DFT results

- Li5Mn6N6 (I4/mmm): r2SCAN meta-GGA magnetization M 0.00 μ_B/atom
- CaO2 (C2/c), start: HSE06: G0W0@HSE06 minimum direct G0W0 band gap (HSE06 starting point) 7.72 eV, difference between the lowest direct and fundamental band gaps (E_dir − E_g) from G₀W₀ on top of HSE06 0.71 eV
- ReCoNi2 (Pmmn): r2SCAN meta-GGA B_0 273 GPa
- Cu2Sb-type diiron arsenide: r2SCAN meta-GGA largest local moment 2.90 μ_B, J_s 1.01 T; vs experiment: ordered moment = 2.05 μB (Cu2Sb type, for Fe, site M(II))